Computed values

optPBE-vdW gives Ir at the Pt position in VPt3 (Pm-3m) (1 out of 24) a density of states within about 0.4 eV of the Fermi energy of 1.058 states/eV per atom, a DOS spin polarization near EF of 61.72 %, a net μ_spin per cell of 9.409 μ_B and a maximum site-projected spin moment of 1.413 μ_B.

DFT-PBEsol gives In at the Pd position (site 4 of 5) in TaFePd14 (P4/mmm) (1 out of 28) a density of states within about 0.4 eV of the Fermi energy of 0.941 states/eV per atom, a DOS spin polarization near EF of -10.40 %, a net μ_spin per cell of 7.935 μ_B and a maximum site-projected spin moment of 3.269 μ_B.

optB88-vdW predicts that NiSi2 (nickel disilicide) (Fm-3m) has a density of states within about 0.4 eV of the Fermi energy of 0.327 states/eV per atom.

DFT-r2SCAN predicts that Nb5Ru3 (P4/mmm) has a density of states within about 0.4 eV of the Fermi energy of 1.074 states/eV per atom.

DFT-HSE06 predicts that a neutral I-on-Mo antisite defect in Mo3Se3I (R-3) (calculated in a cell of 28 atoms) has a density of states within about 0.4 eV of the Fermi energy of 0.232 states/eV per atom.

r2SCAN+rVV10 gives a neutral Co monovacancy (next to 4 Co, 4 Ru and 4 W) in TiWRu3Co3 (P4mm) (calculated in a cell of 32 atoms) a density of states within about 0.4 eV of the Fermi energy of 1.050 states/eV per atom.

MS-PBEl gives TaS2 (tantalum disulfide) (C2/m) a density of states within about 0.4 eV of the Fermi energy of 0.465 states/eV per atom.

DFT-PBEsol gives a neutral Cu monovacancy (site 3 of 3) in AgCu3Al2 (P3m1) (calculated in a cell of 54 atoms) a density of states within about 0.4 eV of the Fermi energy of 0.304 states/eV per atom.

DFT-r2SCAN predicts that HfTaW2Si4C8 (Cm) has a density of states within about 0.4 eV of the Fermi energy of 0.298 states/eV per atom.

mTASK predicts that Ni at the Rh position in B2 RhIn (with 25% nickel) has a density of states within about 0.4 eV of the Fermi energy of 0.515 states/eV per atom.

r2SCAN+SOC predicts that TiSn3S4Te4 (C2/m) has a density of states within about 0.4 eV of the Fermi energy of 0.332 states/eV per atom.

DFT (LDA) predicts that Ca3Tl4Al2 (C2/m) has a density of states within about 0.4 eV of the Fermi energy of 0.410 states/eV per atom.

optB88-vdW predicts that a neutral Sc-on-Zn antisite defect (next to 8 Sc, 3 Si and 3 Zn) in Sc4Zn3Si (R-3m) (calculated in a cell of 32 atoms) has a density of states within about 0.4 eV of the Fermi energy of 0.861 states/eV per atom.

DFT-PBEsol gives a neutral Al monovacancy (next to 6 Al, 2 Rh and 4 W) in W2RhAl5 (P4/mmm) (calculated in a cell of 32 atoms) a density of states within about 0.4 eV of the Fermi energy of 0.648 states/eV per atom.

DFT (LDA) predicts that YAuAgAl (F-43m) has a density of states within about 0.4 eV of the Fermi energy of 0.387 states/eV per atom.

DFT-PBEsol predicts that Cu3AgPb2Te6 (P1) has a density of states within about 0.4 eV of the Fermi energy of 0.522 states/eV per atom and a mixing energy relative to Cu2PbTe3 and Ag2PbTe3 in the Imm2 structure of 0.659 meV/atom.

HSEsol predicts that In at the Zn position in Zr2AuZn (I4/mmm) (1 out of 8) has a density of states within about 0.4 eV of the Fermi energy of 0.777 states/eV per atom.

DFT-r2SCAN predicts that Al at the Ge position (site 1 of 3) in La2Ni3MnGe4 (P-4m2) (1 out of 16) has a density of states within about 0.4 eV of the Fermi energy of 0.533 states/eV per atom, a DOS spin polarization near EF of 2.44 %, a net μ_spin per cell of 14.77 μ_B and a maximum site-projected spin moment of 3.817 μ_B.

r2SCAN+rVV10 predicts that a neutral Pb-on-Zr antisite defect (7-fold site) in Zr5Pb3As (P6_3/mcm) (calculated in a cell of 36 atoms) has a density of states within about 0.4 eV of the Fermi energy of 0.495 states/eV per atom.

DFT-PBEsol gives a neutral Pt vacancy in Ti3Pt2PdZn2Al (Amm2) (27-atom cell) a density of states within about 0.4 eV of the Fermi energy of 0.745 states/eV per atom.

optB88-vdW predicts that a neutral H interstitial in Ba2GaTe4 (P21/m) (28-atom cell) (remark: doubtful) has a density of states within about 0.4 eV of the Fermi energy of 0.119 states/eV per atom.

TM predicts that BaSrNiSbO6 (F-43m) has a density of states within about 0.4 eV of the Fermi energy of 0.177 states/eV per atom.

HISS gives a neutral Zr monovacancy in Al4Hf2ZrC6 (R-3m) (calculated in a cell of 52 atoms) a density of states within about 0.4 eV of the Fermi energy of 0.185 states/eV per atom.

DFT (LDA) predicts that the neutral B interstitial in ordered Mg0.5Zn0.5Ni2 (F-43m) (calculated in a cell of 24 atoms) has a density of states within about 0.4 eV of the Fermi energy of 0.902 states/eV per atom.